Computed values

| crystal | symmetry | case | functional | result |
|---|---|---|---|---|
| In3Ga5P7As | No. 25 | substitutional zinc impurity at the gallium site (site 4 of 5), substitution level 1/10 | r²SCAN | substitution energy 0.82 eV |
| Tl2MnCl6 | No. 225 | - | vdW-DF-cx | net moment 0.33 μB per atom |